| Formula | Symmetry | Case | Theory | (V − V0)/V0 [%] |
|---|---|---|---|---|
| Al5P4As | I-4 | pressure: 0.5 GPa | r2SCAN meta-GGA | -0.559 |
| Al2NP | P3m1 | pressure: 4.5 GPa | r2SCAN meta-GGA | -3.374 |
| CsNa2RhCl6 | R-3 | pressure: 6 GPa | r2SCAN meta-GGA | -24.55 |
| LiO | P42/mnm | at 5 GPa | HSE06 hybrid DFT | -8.415 |